Simulation summary

compound	symmetry	case	functional	remark	ordinary weak-field Hall coefficient at 295 K (negative if electron-like) (field along a) [×10⁻¹⁰ m³/C]	ordinary weak-field Hall coefficient at 295 K (negative if electron-like) (field along b) [×10⁻¹⁰ m³/C]	ordinary weak-field Hall coefficient at 295 K (negative if electron-like) (field along c) [×10⁻¹⁰ m³/C]	ordinary weak-field Hall coefficient at 295 K (negative if electron-like) (averaged over directions) [×10⁻¹⁰ m³/C]
Au3In	Pmmn	r2SCAN structure, axes a < c < b	PBEsol + Boltzmann transport with a constant mean free path	the same calculation in r2SCAN missed its lab check; the mean Hall coefficient's sign depends on the scattering that is assumed	-0.270	1.01	0.558	0.432